Simulation summary

- ordered Ba<sub>0.5</sub>Ca<sub>0.5</sub>Mg<sub>0.75</sub>Cd<sub>0.25</sub> in Cmm2, superlattice with a 2 + 2 repeat: PET-OMat-S (machine-learned potential) ΔE<sub>f</sub> -0.1 eV/atom
- ordered MgZr<sub>0.5</sub>Ti<sub>0.5</sub>O<sub>3</sub> in R3, superlattice with a 2 + 2 repeat: DFT-r2SCAN ΔE<sub>f</sub> -3.3 eV/atom
- IrPbSn in P4/mmm, superlattice with a 2 + 2 repeat: DFT-PBEsol ΔE<sub>f</sub> -0.1 eV/atom
- LaAmI6 in P-6, 1 + 1 superlattice: DFT-r2SCAN ΔE<sub>f</sub> -1.7 eV/atom
- NiO<sub>4</sub>Pt in P-3m1, superlattice with a 3 + 3 repeat: DFT-HSE06 (remark: doubtful: it includes the strain energy of another functional's geometry) ΔE<sub>f</sub> -0.5 eV/atom
- BV in Pnma: RPA@r2SCAN ΔE<sub>f</sub> -0.8 eV/atom [expt.: BV (Cmcm): formation enthalpy -138.49 kJ/mol (298 K)]
- AuLiP<sub>2</sub> in Cc: MACE-MPA-0 (machine-learned potential) ΔE<sub>f</sub> -0.3 eV/atom
- CaCe<sub>3</sub>S<sub>4</sub> in Cmmm: DFT-PBEsol ΔE<sub>f</sub> -2.1 eV/atom
- Br<sub>3</sub>Cl<sub>3</sub>GeLiNaPb in R3, superlattice with a 1 + 1 repeat: PET-OMat-S (machine-learned potential) ΔE<sub>f</sub> -1.3 eV/atom
- Al<sub>2</sub>CoFe<sub>2</sub>Ga<sub>2</sub> in Fmmm, superlattice with a 1 + 1 repeat: DFT-PBEsol ΔE<sub>f</sub> -0.3 eV/atom
- Cu<sub>2</sub>InNi<sub>2</sub>Sb in P-4m2, superlattice with a 2 + 2 repeat: DFT-r2SCAN ΔE<sub>f</sub> 0.1 eV/atom
- Co<sub>4</sub>NiPt in Pmn2<sub>1</sub>, superlattice with a 2 + 2 repeat: SOGGA (remark: doubtful: it includes the strain energy of another functional's geometry) ΔE<sub>f</sub> 0.0 eV/atom